DFT results

Q: What does RPBE give for an isolated Ni adatom on strained Cu(110) (in-plane εxx = εyy = −1.5%) (remark: not checked against measurements)?
A: The adatom migration barrier for hopping in the second most favorable direction is 1.457 eV and the energy barrier for the exchange mechanism with a surface atom is 0.245 eV.